First-principles data

amorphous InGaZnO_x (In/Ga/Zn molar ratio 10/1/1), O atom (neighbours In at 2.08 Å (which has 5 O), In at 2.19 Å (5 O), In at 2.21 Å (5 O), In at 2.27 Å (5 O)), sample 1, generated by quenching, no defect introduced, smeared by 1 eV, energy axis anchored to the peak position measured for ZnO
functional: r2SCAN with half a core hole
remark: such values missed their lab check; a learned potential made the glass
E_onset (O K-edge, σ = 0.25 Mb): 531.22 eV
O K-edge absorption centroid position in the 528–548 eV window: 538.43 eV
O K-edge NEXAFS peak position (1st of 2): 533.0 eV
O K-edge absorption peak energy (2nd of 2 peaks): 539.6 eV